Computed values

ordered Cd₀.₈Zn₀.₂S₀.₂Te₀.₈ [Cm, No. 8]; GLLB-SC; hole mass (harmonic mean over directions) 0.220 m_e
HfSiO4 [I41/amd], -1% uniaxial strain along [001]; HSE06 hybrid DFT (remark: doubtful: two programs disagree under PBEsol); hole mass (harmonic mean over directions) 2.134 m_e
Cd3Zn2STe4 [Cm], at 2 GPa; DFT (PBEsol); hole mass (harmonic mean over directions) 0.182 m_e
half-Heusler NbIrGe; MN15-L (remark: doubtful); hole mass (harmonic mean over directions) 0.389 m_e
PbMoO₄ [I4₁/amd, No. 141]; DFT-LDA; hole mass (harmonic mean over directions) 0.654 m_e
SrLi2S2 [I41/amd]; r2SCAN meta-GGA; hole mass (harmonic mean over directions) 0.744 m_e
Cu₂MgGeS₂Se₂ [C2, No. 5]; DFT-LDA; hole mass (harmonic mean over directions) 0.217 m_e
ordered In₀.₆Al₀.₄As₀.₆Sb₀.₄ [Imm2, No. 44]; mBEEF; hole mass (harmonic mean over directions) 0.119 m_e; median energy of the optical transitions 3.910 eV